DFT results

crystal; space group; case; theory; remark; result; measured
CoNiAuCuN; Pmmm; -; LAK; -; magnetic moment per atom 0.39 μB/atom; -
Zr5Zn2Sn; Fmmm; neutral Zr-on-Zn antisite, 32-atom cell, from the pure elements; r2SCAN meta-GGA; doubtful: it includes the strain energy of another functional's geometry; E_f 0.67 eV; -
AgSn5; Cmmm; (100) surface plane, 5.0-Å-thick slab; DFT (PBEsol); -; density of states within about 0.2 eV of the Fermi energy 0.395 states/eV per atom; -
wurtzite AlAs; -; (11-20) surface plane, 14.0-Å-thick slab; r2SCAN meta-GGA; -; "mean nearest-neighbour distance 2.433 Å; geometric slab thickness excluding atomic radii 12.40 Å; minimum interatomic distance 2.392 Å"; -
Cd5ZnO6; C2/m; (010) surface plane, 14.7-Å-thick slab; PBEsol+D3; -; workfunction 4.62 eV; -
VWPt6; P-6m2; Au_Pt (site 2 of 2), on 1 of 18 sublattice sites; DFT (PBEsol); -; density of states within about 0.4 eV of the Fermi energy 0.814 states/eV per atom; -
RhPt; I41/amd; (110) surface plane, 5.4-Å-thick slab; HSE06 hybrid DFT; doubtful: it includes the strain energy of another functional's geometry; specific surface energy 2.45 J/m^2; -
Zr3Se4Te2; C2/m; nanosheet, 1 monolayer; r2SCAN+D3(BJ); -; EA 5.02 eV; -
W2S3Te; C2/m; nanosheet, 2 layers thick; HSE06+D3(BJ); -; E_vac − E_VBM 4.62 eV; -
CsTmS2; R-3m; -; r2SCAN meta-GGA; -; magnetic moment per atom 0.50 μB/atom; -
BaMnPF; P4/nmm; (100) surface plane, 7.9-Å-thick slab; LDA+U; -; magnetic moment per atom 1.13 μB/atom; -
CaTeMoO6; P-421m; -; r2SCAN+rVV10; doubtful; CBM effective mass 1.48 m_0; -
CaTl3; Pm-3m; -; HISS; -; computed band gap 0.00 eV; band gap = 0 eV (a metal, no gap)
Ti3HfCN3; Amm2; Zr substituting for Ti (next to 1 C and 5 N), 8.33% Zr; DFT-LDA; -; density of states within about 0.4 eV of the Fermi energy 0.360 states/eV per atom; -
rock salt CrN; -; Mg_Cr, on 1 of 16 sublattice sites; optB86b-vdW; "not the ground state; doubtful"; total magnetic moment per cell 28.6 μB; -
Ti2CuH2; I4/mmm; (100) surface, 9.3 Å film; HSE06 hybrid DFT; -; density of states within about 0.2 eV of the Fermi energy 0.342 states/eV per atom; -
InAl4Sb5; I-4m2; (100) surface, 6.6 Å film; r2SCAN meta-GGA; -; EA 4.77 eV; -
Zr2N; P-3m1; -; PET-OMAD-S (machine-learned potential); -; B0 142 GPa; -
La3Zn2Ga; Cmmm; (100) surface plane, 10.5-Å-thick slab; r2SCAN meta-GGA; -; specific surface energy 0.80 J/m^2; -
RhCu5; P4/mmm; (110) surface, 3.7 Å film; r2SCAN meta-GGA; -; computed band gap 0.00 eV; -
Sc2PBi; P63/mmc; (11-20) surface plane, 9.4-Å-thick slab; r2SCAN meta-GGA; -; "mean nearest-neighbour distance 2.675 Å; geometric slab thickness excluding atomic radii 8.472 Å; minimum interatomic distance 2.555 Å"; -
Cd5SSe4; I-4; (100) surface plane, 19.1-Å-thick slab; r2SCAN+D3(BJ)-ATM; doubtful: it includes the strain energy of another functional's geometry; specific surface energy 0.76 J/m^2; -
K2Pt; Fm-3m; Cs_K, on 1 of 16 sublattice sites; DFT-LDA; doubtful: it includes the strain energy of another functional's geometry; energy of substitution -0.19 eV; -
YNi3Cu2; P6/mmm; Co_Ni, on 1 of 18 sublattice sites; DFT (PBEsol); -; energy of substitution 0.54 eV; -